* AgCl (P4/nmm, #129): r2SCAN+rVV10 volumetric mass density 5.84 g/cm3, crystal binding energy relative to isolated atoms 2.87 eV/atom; vs observed: AgCl (Fm-3m): density = 5.56 g/cm³ (single crystal, 293 K), cohesive energy = 545 kJ/mol, or 2.82 eV per atom (heats of formation)
* Al2Be3Fe (P63/mmc, #194): DFT-r2SCAN volumetric mass density 3.59 g/cm3, formation energy with respect to competing phases 92 meV atom⁻¹, crystal binding energy relative to isolated atoms 3.98 eV/atom, Fermi-level density of states 0.10 per eV per atom
* AlTaSi (Cmcm, #63): DFT-PBEsol volumetric mass density 8.61 g/cm3, formation energy with respect to competing phases 91 meV atom⁻¹, Fermi-level density of states 0.22 per eV per atom
* In4Ge4O13F (Imm2): r2SCAN+rVV10 volumetric mass density 6.86 g/cm3, crystal binding energy relative to isolated atoms 4.84 eV/atom, Fermi-level density of states 0.07 per eV per atom
* RhTaGe (F-43m, #216): r2SCAN+rVV10 volumetric mass density 11.42 g/cm3, formation energy with respect to competing phases -73 meV atom⁻¹, crystal binding energy relative to isolated atoms 6.68 eV/atom
* TaO2Br (Im-3, #204): DFT-r2SCAN volumetric mass density 5.69 g/cm3, formation energy with respect to competing phases 44 meV atom⁻¹, crystal binding energy relative to isolated atoms 6.21 eV/atom
* WO3 (P63/m, #176): r2SCAN+U volumetric mass density 6.24 g/cm3, formation energy with respect to competing phases 138 meV atom⁻¹; vs observed: WO3 (monoclinic, P21/c): density = 7.2 g/cm³
* Ge4Te5 (P-3m1, #164): r2SCAN+rVV10 volumetric mass density 6.14 g/cm3, formation energy with respect to competing phases 24 meV atom⁻¹, crystal binding energy relative to isolated atoms 3.23 eV/atom, Fermi-level density of states 0.35 per eV per atom
* Bi5Pb2In5Ta3 (P4/nmm, #129): DFT-PBEsol volumetric mass density 10.36 g/cm3, formation energy with respect to competing phases 48 meV atom⁻¹, Fermi-level density of states 0.52 per eV per atom
* Sn3HfO8 (P2/m, #10): DFT-r2SCAN volumetric mass density 7.50 g/cm3, formation energy with respect to competing phases 13 meV atom⁻¹, crystal binding energy relative to isolated atoms 5.56 eV/atom
* InBO2 (P-6m2, #187): r2SCAN+rVV10 volumetric mass density 4.49 g/cm3, formation energy with respect to competing phases 172 meV atom⁻¹, crystal binding energy relative to isolated atoms 5.54 eV/atom
* AlFe2Ge2 (P3m1, #156): r2SCAN+rVV10 volumetric mass density 6.66 g/cm3, formation energy with respect to competing phases 118 meV atom⁻¹, crystal binding energy relative to isolated atoms 4.36 eV/atom, Fermi-level density of states 0.49 per eV per atom